Task: estimate the r²SCAN+rVV10 result for substitutional Cl on the I site (next to 3 Mn) in PbMnI₄ (R-3m, No. 166) (1 in 16) (remark: doubtful: it includes the strain energy of another functional's geometry).
Answer: energy of substitution -0.54 eV